Calculated properties

Q: What does DFT-HSE06 give for CsMgAuS2 (Cmme)?
A: The calculated band gap Eg is 3.1 eV.

Task: estimate the DFT-PBEsol result for tetragonal Mg4SeTe3 (I-42m, #121) ((001) plane strained biaxially by +0.8%) (remark: without LO-TO splitting).
Answer: highest optical phonon frequency at Γ 287 cm^-1

Q: What does DFT-r2SCAN give for MgZnHg4S5Se (Cm)?
A: The mean atomic volume is 25 Å³ per atom.

Q: What does DFT-r2SCAN give for rhombohedral Al4InPAs4 (R3m, #160) ((0001) plane strained biaxially by +3%)?
A: The lattice parameter along the a axis is 4.163 Å, the cell parameter along the c axis is 48.92 Å, the D_calc is 3.755 g/cm3, the avg. NN distance rNN is 2.459 Å, the shortest Al–neighbor distance in the first coordination shell is 2.374 Å and the maximum first-shell bond length around aluminum is 2.521 Å.

Q: What does r2SCAN+rVV10 give for Ti2Co (I4/mmm) (at 2 GPa)?
A: The electronic DOS in a window of about ±0.2 eV centered on the Fermi energy is 0.756 states/eV per atom, the mean carrier speed at the Fermi energy is 3.434 10⁵ m/s, the spin polarization near the Fermi level is 1.69 % and the largest atomic spin magnetic moment is 1.187 μB.

Q: What does DFT-r2SCAN give for orthorhombic Sc3P2Se (Immm, #71)?
A: The calculated band gap Eg is 0.0 eV.

Q: What does PET-OMat-S (machine-learned potential) give for La3Bi6SbAs2 (C2/m) (+1% biaxial strain in the (010) plane, other dimensions held) (remark: doubtful: it relaxed to a cell whose proportions differ from the given one's by over 8%)?
A: The E(ε) − E(0) is 2.394 meV atom⁻¹ and the mean in-plane normal stress in the tension-positive convention is 1.237 GPa.

Task: estimate the HSE12s result for tetragonal PdPtCa2 (P4/mmm, #123).
Answer: mean atomic volume 21 Å³ per atom

Q: What does DFT-PBEsol give for orthorhombic Ni2Sc3Hf (Fmm2, #42)?
A: The electronic DOS in a window of about ±0.2 eV centered on the Fermi energy is 1.630 states/eV per atom.

Task: estimate the DFT-PBEsol result for tetragonal Zn4BeSTe4 (I-4, #82).
Answer: directional harmonic mean hole mass ⟨1/mh*⟩⁻¹ 0.255 m0, GH 28.88 GPa, Hill Young's modulus EH 74.07 GPa, elastic stiffness c11 88.94 GPa and elastic stiffness c12 37.06 GPa

Q: What does SevenNet-0 (machine-learned potential) give for hexagonal AlCdNiZr (P-6m2, #187)?
A: The heat of formation is -0.2 eV per atom.

Task: estimate the DFT-r2SCAN result for Si2CSn (Fmm2) (+1.5% biaxial strain in the (010) plane) (remark: without LO-TO splitting).
Answer: highest optical phonon frequency at Γ 674 cm^-1